Calculated properties

PBEsol + Boltzmann transport with a constant relaxation time predicts that LaNiSi in I41md (r2SCAN structure) (remark: the same calculation in r2SCAN missed its lab check on Hall coefficients for a constant mean free path; a component's sign depends on the scattering that is assumed) has a 295 K ordinary Hall coeff. (low field, B along a, − for electrons, + for holes) of 4.72 ×10⁻¹⁰ m³/C, a low-field ordinary Hall coeff. (295 K, B ∥ c, n-type negative) of -0.058 ×10⁻¹⁰ m³/C and a direction-averaged ordinary low-field Hall coefficient R_H at 295 K (negative for electrons) of 3.13 ×10⁻¹⁰ m³/C.
rev-vdW-DF2 gives the (112) surface of CuAl2 in I4/mcm (outer planes as cut: Al2Cu2/Al/Al/Al2Cu2 at depths of 0.0/0.7/1.4/2.1 Å, axes: 6.0 × 6.0 × 4.9 Å) (remark: not checked against measurements) a WF of 4.68 eV.
r²SCAN+rVV10 gives one Ar atom in Si₄₀C₄₄H₆₀ model of a-SiC:H at 42 at% H (at the diffusion-path bottleneck for a single cell, surrounding ring of 9 Si and 9 C, nearest atom of the undisturbed glass 1.56 Å from the centre, closest gas–glass pair Ar–H at 2.09 Å) (remark: not checked against measurements; the glass is a bond-switching model) a percolation barrier for permeation through the glass, measured from the free gas of 2.21 eV, an energy barrier for diffusion along the easiest path through the glass (highest point minus lowest-energy site) of 2.51 eV and a ZPE correction to the activation energy of permeation of 0.03 eV.
scalar-relativistic r²SCAN gives the isolated neutral Ca–Ni diatomic system (lowest unrestricted SCF solution located) a ⟨S²⟩ at 1.1 Å of 0.00, a ⟨S²⟩ at 1.2 Å of 0.00, a ⟨S²⟩ at 1.3 Å of 0.00, a ⟨S²⟩ at 1.4 Å of 0.00, a ⟨S²⟩ at 1.5 Å of 0.00 and a ⟨S²⟩ at 1.6 Å of 0.00.